Computed values

| Formula | Case | Method | Remark | Result |
|---|---|---|---|---|
| a-InGaZnO (In:Ga:Zn = 1:1:2) | O atom (bonded to 1 Ga and 3 Zn; 3.84 Å from the defect) at an O vacancy (charge +2; the missing O was bonded to 4 Zn; nearest metals Zn at 1.9 Å, Zn at 2.2 Å, Zn at 2.4 Å, Zn at 2.7 Å and Zn at 2.9 Å) | LAK on r²SCAN geometries | such values missed their lab check; a learned potential made the glass | oxygen-17 quadrupolar coupling C_Q 2.78 MHz |
| amorphous In2O3 | O atom (bonded to 3 In; 3.97 Å from the defect) at interstitial H (charge +1; as a hydroxyl; nearest metals In at 2.6 Å, In at 2.6 Å, In at 2.6 Å, In at 2.7 Å and In at 2.8 Å) | LAK on r²SCAN geometries | such values missed their lab check; a learned potential made the glass; the sign means little, as η is near 1 | oxygen-17 quadrupolar coupling C_Q 3.17 MHz |
| InGaZnO₄ (amorphous, quench rate = 270 K/ps) | O atom (of a hydroxyl; neighbours In at 2.10 Å (which has 5 O), Zn at 2.14 Å (4 O), Zn at 2.23 Å (4 O); H at 0.975 Å; 0.97 Å from the defect) at interstitial H (charge +1; as a hydroxyl; nearest metals Zn at 2.3 Å, Zn at 2.6 Å, In at 2.7 Å, Ga at 2.7 Å and Zn at 2.7 Å) | r²SCAN | such values missed their lab check; a learned potential made the glass | oxygen-17 quadrupolar coupling C_Q -5.93 MHz; EFG asymmetry parameter η 0.44 |
| amorphous In-Zn-O with In:Zn = 5:1 | O atom (bonded to 3 In and 1 Zn; 3.72 Å from the defect) at an O vacancy (charge +2; the missing O was bonded to 3 In; nearest metals In at 1.9 Å, In at 2.0 Å, In at 2.2 Å, In at 3.7 Å and In at 3.9 Å) | HSE06 on r²SCAN geometries | such values missed their lab check; a learned potential made the glass | oxygen-17 quadrupolar coupling C_Q 2.80 MHz |
| amorphous In-Zn-O with In:Zn = 1:5 | O atom (bonded to 1 In and 3 Zn; 2.94 Å from the defect) at an O vacancy (charge +2; the missing O was bonded to 1 In and 3 Zn; nearest metals Zn at 1.7 Å, Zn at 1.9 Å, Zn at 2.5 Å, In at 2.7 Å and Zn at 3.3 Å) | LAK on r²SCAN geometries | such values missed their lab check; a learned potential made the glass; includes a lasting rearrangement of the glass | oxygen-17 quadrupolar coupling C_Q 2.33 MHz |
| amorphous Ga-Zn-O with Ga:Zn = 1:5 | O atom (bonded to 1 Ga and 3 Zn; 2.93 Å from the defect) at interstitial H (charge -1; as a hydroxyl; nearest metals Zn at 2.3 Å, Zn at 2.3 Å, Zn at 2.4 Å, Zn at 2.4 Å and Zn at 2.5 Å) | LAK on r²SCAN geometries | such values missed their lab check; a learned potential made the glass; it may ionize in a larger cell; metals trap two of the electrons, and in HSE06 such forms are almost never as stable as charge +1; includes a lasting rearrangement of the glass | oxygen-17 quadrupolar coupling C_Q 2.35 MHz |
| a-InGaZnO (In:Ga:Zn = 4:2:3) | O atom (bonded to 1 In, 2 Ga and 1 Zn; 2.70 Å from the defect) at an O vacancy with one H 2.2 Å away (charge -1; as H on metal; the missing O was bonded to 1 In, 1 Ga and 2 Zn; the metals nearest to the vacant site are Zn at 1.4 Å, Ga at 1.5 Å, Zn at 2.0 Å, In at 2.4 Å and Zn at 3.4 Å) | r²SCAN | such values missed their lab check; a learned potential made the glass; it may ionize in a larger cell; metals trap two of the electrons, and in HSE06 such forms are almost never as stable as charge +1 | oxygen-17 quadrupolar coupling C_Q 3.88 MHz; EFG asymmetry parameter η 0.87 |
| amorphous Ga-Zn oxide (Ga:Zn = 1:2) | O atom (bonded to 1 Ga and 3 Zn; 3.20 Å from the defect) at interstitial H (charge +1; as a hydroxyl; nearest metals Ga at 2.5 Å, Zn at 2.6 Å, Zn at 2.7 Å, Ga at 2.8 Å and Zn at 3.0 Å) | HSE06 on r²SCAN geometries | such values missed their lab check; a learned potential made the glass; includes a lasting rearrangement of the glass | oxygen-17 quadrupolar coupling C_Q -2.71 MHz |
| amorphous In-Ga-O with In:Ga = 2:1 | O atom (neighbours Ga at 1.92 Å (which has 4 O), Ga at 2.02 Å (4 O), In at 2.32 Å (6 O), In at 2.41 Å (7 O); 2.63 Å from the defect) at an O vacancy with one H 4.4 Å away (charge +1; as H on metal; the missing O was bonded to 1 In and 2 Ga; the metals nearest to the vacant site are Ga at 2.1 Å, Ga at 2.5 Å, In at 2.7 Å, In at 3.1 Å and Ga at 3.2 Å) | LAK on r²SCAN geometries | such values missed their lab check; a learned potential made the glass; the sign means little, as η is near 1 | oxygen-17 quadrupolar coupling C_Q 2.69 MHz; EFG asymmetry parameter η 0.81 |
| a-InGaZnO (In:Ga:Zn = 3:1:2) | O atom (bonded to 2 In and 2 Zn; 2.93 Å from the defect) at an O vacancy (charge 0; the missing O was bonded to 3 In; nearest metals In at 1.9 Å, In at 1.9 Å, In at 2.3 Å, Zn at 3.5 Å and Zn at 3.5 Å) | LAK on r²SCAN geometries | such values missed their lab check; a learned potential made the glass | oxygen-17 quadrupolar coupling C_Q 2.54 MHz |
| amorphous In-Zn oxide (In:Zn = 2:1) | O atom (bonded to 4 In; 3.00 Å from the defect) at interstitial H (charge -1; as H on metal; nearest metals Zn at 2.0 Å, In at 2.0 Å, Zn at 2.0 Å, Zn at 2.3 Å and Zn at 3.1 Å) | r²SCAN | such values missed their lab check; a learned potential made the glass; it may ionize in a larger cell; usually not the lowest form at this charge | oxygen-17 quadrupolar coupling C_Q 2.00 MHz; EFG asymmetry parameter η 0.72 |
| amorphous In-Ga-Zn oxide (In:Ga:Zn = 5:1:6) | O atom (bonded to 1 In and 3 Zn; 2.98 Å from the defect) at interstitial H (charge +1; as a hydroxyl; nearest metals Zn at 2.4 Å, In at 2.5 Å, In at 2.6 Å, In at 2.7 Å and In at 3.0 Å) | LAK on r²SCAN geometries | such values missed their lab check; a learned potential made the glass; the structure isn't a minimum in HSE06 | oxygen-17 quadrupolar coupling C_Q -1.03 MHz |